With DD-PBE0 on HSE06 geometries, we obtain for the H–O complex (H_i–O_N) in h-boron nitride in P63/mmc, no. 194 (at the measured lattice, charge +1, spin 1/2, about Cs symmetry, nucleus: N with 3 B at 1.46 Å, 1.81 Å from the atom with the most spin) an isotropic ¹⁴N hyperfine coupling a of 21.2 MHz, an axial ¹⁴N hyperfine coupling b (A∥ = a + 2b) of 9.10 MHz, a quadrupole coupling eQVzz/h of ¹⁴N of 0.88 MHz and a net spin on the atom (in its Voronoi cell) of 0.164 electrons.
With PBEsol on HSE06 geometries, we obtain for the N–B complex (N_i–B_Al) in aluminium nitride (AlN) (charge 0, spin 1/2, about Cs symmetry, nucleus: N with 1 B at 1.64 Å and 3 Al at 1.91 to 1.95 Å, 2.59 Å from the atom with the most spin, mean of 2 alike) an isotropic ¹⁴N hyperfine coupling a of 6.52 MHz, an axial ¹⁴N hyperfine coupling b (A∥ = a + 2b) of 1.49 MHz, a quadrupole coupling eQVzz/h of ¹⁴N of 1.38 MHz and a net spin on the atom (in its Voronoi cell) of 0.028 electrons.
Calculations on a Pt substitutional on Ga (PtGa) in gallium mononitride (GaN) (charge +1, spin 1, about Cs symmetry, nucleus: N with 3 Ga at 1.95 to 1.96 Å and 1 Pt at 2.11 Å, 2.11 Å from the atom with the most spin) with PBEsol on HSE06 geometries (remark: the ground state is unsure) yield an isotropic ¹⁴N hyperfine coupling a of 14.9 MHz, an axial ¹⁴N hyperfine coupling b (A∥ = a + 2b) of 5.73 MHz, a quadrupole coupling eQVzz/h of ¹⁴N of 1.21 MHz and a net spin on the atom (in its Voronoi cell) of 0.308 electrons.